First-principles data

BaBi2Se4 (Cmcm), holes by HSE06+SOC => thermopower S with 1e+18 carriers/cm³ at 600 K 102 μV K⁻¹, thermopower S with 1e+19 carriers/cm³ at 600 K 452 μV K⁻¹, thermopower S with 1e+20 carriers/cm³ at 600 K 279 μV K⁻¹, thermopower S with 1e+21 carriers/cm³ at 600 K 109 μV K⁻¹
Eu2GeOsO8 (C2, No. 5), 600 K by r2SCAN => phonon frequency below which 50% of the heat is carried 53 1/cm, phonon frequency below which 90% of the heat is carried 133 1/cm
NaY(SO4)2 (P21/m) by r2SCAN => one-dimensional rms displacement of Na atoms at 0 K 0.073 Å, one-dimensional rms displacement of Y atoms at 0 K 0.038 Å, one-dimensional rms displacement of S atoms at 0 K 0.042 Å, one-dimensional rms displacement of O atoms at 0 K 0.063 Å
Zn5La (P6/mmm, No. 191) by r2SCAN => superconducting gap parameter Δ 0.18 meV, relative width of the superconducting gap distribution 82 %, London penetration length 57 nm, coherence length 450 nm, electronic specific heat coefficient γ including electron-phonon enhancement 7.9 mJ/(K² mol of formula units), sum of the spin-up and spin-down DOS at the Fermi energy 0.36 per eV per atom
ZnDyCsSe3 (Cmcm, No. 63) by r2SCAN+rVV10 => one-dimensional rms displacement of Cs atoms at 0 K 0.049 Å, one-dimensional rms displacement of Dy atoms at 0 K 0.036 Å, one-dimensional rms displacement of Zn atoms at 0 K 0.049 Å, one-dimensional rms displacement of Se atoms at 0 K 0.043 Å
InBiAg2S4 (Pmn21, No. 31), 300 K by r2SCAN+rVV10 => median group velocity of heat-carrying phonons along the direction of lowest thermal conductivity 0.89 km s⁻¹, median phonon scattering time for heat-carrying modes in the direction of poorest heat conduction 8.2 ps
Sc2Se3O10 (P21/c, No. 14), p-type carriers by r2SCAN+SOC (remark: The holes are so heavy that they may hop rather than move in bands, which the calculation assumes) => thermopower S with 1e+18 carriers/cm³ at 600 K 746 μV K⁻¹, thermopower S with 1e+19 carriers/cm³ at 600 K 548 μV K⁻¹, thermopower S with 1e+20 carriers/cm³ at 600 K 349 μV K⁻¹, thermopower S with 1e+21 carriers/cm³ at 600 K 148 μV K⁻¹
Sc3S (Cmcm, No. 63) by r2SCAN => u_rms(Sc) along a at 298 K 0.086 Å, u_rms(Sc) along b at 298 K 0.082 Å, root-mean-square displacement of scandium along the c axis at 298 K 0.080 Å, u_rms(S) along a at 298 K 0.072 Å, u_rms(S) along b at 298 K 0.097 Å, root-mean-square displacement of sulfur along the c axis at 298 K 0.089 Å